Calculated properties

| crystal | space group | case | expt. | functional | result |
|---|---|---|---|---|---|
| CuScS2(01-12) surface | P3m1, no. 156 | - | - | r²SCAN | surface formation energy 0.55 J/m² |
| MnRu4AlB2 | R-3m | - | - | r²SCAN | magnetization M 0.00 μB per atom |
| NiO | P6_3/mmc, no. 194 | - | NiO (Fm-3m): ordered moment 1.81 μB (single crystal, for Ni, spin moment gS, neutron diffraction) | HSE | maximum local moment m_max 1.67 μB; μ_0M_s 0.00 T; energy gain of the FM state over the most stable alternative spin configuration -82 meV per magnetic atom |
| AlMo(BO3)2 | R32 | - | - | r2SCAN+U | magnetization M 0.00 μB per atom |
| CuSnCl3(11-20) surface | R3c, no. 161 | - | - | r²SCAN | valence band maximum below the vacuum level 5.15 eV |
| NbP | P-6m2, no. 187 | NSP calculation | - | r2SCAN+rVV10 | average volume per atom 15.9 Å³ per atom |
| VBO4 | I4_1/amd, no. 141 | - | - | r²SCAN | E_form -2.34 eV/atom |
| defect chalcopyrite ZnGa2Se4 | - | - | - | an optimally tuned hybrid (PBE-based) | tuned fraction of short-range exact exchange 31.5 %; spread of the Wannier function used for tuning 2.46 Å² |